Simulation summary

* RuCo (space group P3m1), -1% biaxial strain in the (0001) plane: PET-OMat-S (machine-learned potential) energy relative to the unstrained cell 3.635 meV/atom, mean in-plane stress, positive in tension -4.783 GPa
* Cu2FeSnS4 (space group Fmm2), +4.5% biaxial strain in the (100) plane: PET-OMat-S (machine-learned potential) energy relative to the unstrained cell 28.18 meV/atom, mean in-plane stress, positive in tension 4.700 GPa
* cubic barium metastannate, +1.5% uniaxial strain along [110]: PET-OMat-S (machine-learned potential) energy relative to the unstrained cell 2.151 meV/atom, uniaxial stress, positive in tension 3.127 GPa
* zinc-blende Si0.5Ge0.5 (space group F-43m), +2.4% biaxial strain in the (110) plane, other dimensions held: GFN1-xTB (tight binding) energy relative to the unstrained cell 13.73 meV/atom, mean in-plane stress, positive in tension 3.683 GPa
* LiLa4CuO8 (space group Cmmm), +2.4% uniaxial strain along [100], other dimensions held: LDA energy relative to the unstrained cell 4.929 meV/atom, uniaxial stress, positive in tension 5.511 GPa
* rock-salt stannous telluride (space group Fm-3m), +2.4% uniaxial strain along [110]: PET-MAD-S 1.6 (machine-learned potential) energy relative to the unstrained cell 2.114 meV/atom, uniaxial stress, positive in tension 0.872 GPa
* NaMgAs (space group P4/nmm), -2.25% biaxial strain in the (001) plane: WC energy relative to the unstrained cell 5.809 meV/atom, mean in-plane stress, positive in tension -1.876 GPa
* Ba2ZrPbO6 (space group Fm-3m), -2% biaxial strain in the (001) plane: PET-OMat-S (machine-learned potential) energy relative to the unstrained cell 10.68 meV/atom, mean in-plane stress, positive in tension -5.688 GPa
* MnFePtNi9 (space group Amm2), +4.5% uniaxial strain along [100]: PET-OMat-S (machine-learned potential) energy relative to the unstrained cell 10.27 meV/atom, uniaxial stress, positive in tension 6.699 GPa
* ordered Al0.75Ga0.25As (space group P-43m), +4.5% biaxial strain in the (111) plane: SevenNet-l3i5 (machine-learned potential) energy relative to the unstrained cell 36.09 meV/atom, mean in-plane stress, positive in tension 5.136 GPa
* Hf2ZrTiO8 (space group P2), +1.6% uniaxial strain along [001], other dimensions held: SevenNet-l3i5 (machine-learned potential) energy relative to the unstrained cell 2.283 meV/atom, uniaxial stress, positive in tension 3.328 GPa
* NiAs-type aluminum monophosphide, +1% biaxial strain in the (0001) plane: PET-OMat-S (machine-learned potential) energy relative to the unstrained cell 2.103 meV/atom, mean in-plane stress, positive in tension 1.947 GPa